First-principles data

With WC, we obtain for Li$_2$AgSc in Fm-3m (same cell size and shape as ScAgZn$_2$) a density of electronic states g(E) within roughly 0.2 eV on either side of the Fermi level of 1.279 states/eV per atom and an average electron speed at the Fermi level of 2.620 10⁵ m/s.

Calculations on In8Al2As8BiSb in Pm with PBEsol yield a calculated energy gap of 0.00 eV.

Calculations on ordered SnSe$_{0.5}$Te$_{0.5}$ in Pmn2$_1$ with GW (G0W0@HSE06) yield a calculated direct gap E$_g$,dir of 1.179 eV.

Calculations on Sr2AlNbO6 in Fm-3m (+3.6% uniaxial strain along [111], other dimensions held) with HLE17 yield a calculated direct gap E$_g$,dir of 3.135 eV.

With PBEsol, we obtain for Cs2MoI6 in P-3m1 (on the lattice of Cs2UI6) a calculated energy gap of 0.00 eV.

With vdW-DF2, we obtain for MoTiSSe3 in Pm a density of electronic states g(E) within roughly 0.2 eV on either side of the Fermi level of 0.627 states/eV per atom.

Calculations on PdLuLiGe in F-43m with r2SCAN yield a formation energy per atom of -0.75 eV per atom.

Calculations on BiCa$_8$AsTe$_4$Br$_2$ in C222 with PBEsol yield a V/N of 30.0 A^3/atom.

With HSE06, we obtain for AlAuB4 in P6/mmm (at 12 GPa) a density of electronic states g(E) within roughly 0.2 eV on either side of the Fermi level of 0.087 states/eV per atom.

With LDA, we obtain for IrB$_2$ in Pmmn (remark: doubtful: it includes the strain energy of another functional's geometry) a formation energy per atom of -0.10 eV per atom.

Calculations on TaLu$_2$LaO$_7$ in Cmcm (+1.5% biaxial (001) strain at constant perpendicular cell length) with PBEsol yield a calculated energy gap of 3.43 eV.

With OFR2, we obtain for Ge2Bi2S2Te3 in R3m (+1.6% biaxial strain in the (0001) plane) a calculated energy gap of 0.56 eV.

With r2SCAN, we obtain for ZrTiZnGa in I-4m2 (-3.6% biaxial strain in the (001) plane) a density of electronic states g(E) within roughly 0.2 eV on either side of the Fermi level of 0.722 states/eV per atom, an average electron speed at the Fermi level of 3.986 10⁵ m/s, an energy difference ΔE with respect to the unstrained lattice of 19.90 meV per atom and an average in-plane stress (tensile positive) of -5.293 GPa.

Calculations on HgMn3Se3Te in P3m1 (no spin) with PBEsol+U (remark: doubtful: it includes the strain energy of another functional's geometry) yield a total energy relative to the ferromagnetically initialized calculation of 4190 meV per Mn atom.

With rVV10, we obtain for W$_2$N$_3$Cl$_3$ in Pm a V/N of 17.3 A^3/atom.

With r2SCAN+D4, we obtain for C$_7$H$_7$IN$_2$S in P-1 (external pressure of 2 GPa) an effective mass of electrons of 2.40 m₀.